First-principles data

compound  system  functional  remark  result
amorphous HfO2 surface with an OH density of 6.7 nm⁻²  reaction OH* + nPrCOOH → C4H7O2* + H2O (nPrCOOH = butanoic acid), 10 Pa gas pressure, 1.19 nm² cell  transition-state theory on rev-vdW-DF2//r²SCAN+rVV10  this method missed its lab check on sticking probabilities; an upper limit; no saddle was found; one patch of a glass that a learned potential made; other bonds change too; with estimated vibrations  log10 of the net turnover frequency in s⁻¹ at 150 °C, neglecting competing reactions 4.4; log10 of the net turnover frequency in s⁻¹ at 250 °C, neglecting competing reactions 4.4; log10 of the net turnover frequency in s⁻¹ at 350 °C, neglecting competing reactions 4.3; log10 of the net turnover frequency in s⁻¹ at 450 °C, neglecting competing reactions 4.2
a-In–Ga–Zn–O with cation ratio In:Ga:Zn = 4:1:1  O atom (bonded to 4 In at 2.13 to 2.33 Å), quenched sample no. 4, free of defects  r2SCAN meta-GGA  such values missed their lab check; a learned potential made the glass  electric quadrupole coupling constant C_Q of the O-17 nucleus 2.11 MHz; quadrupolar asymmetry 0.77